Computed values

## N at the asymmetric 104° grain boundary (2 -3 5)/(-1 0 -1) in MnP-type NiSi, lowest arrangement found, 3.16 solute atoms per nm²
DFT (PBEsol) results
remark: not checked against measurements; the solute changed the boundary's structure; a lower structure may exist; may depend on the cell's size
segregation energy from its most stable site in bulk NiSi (negative if bound) (mean per solute atom): -2.26 eV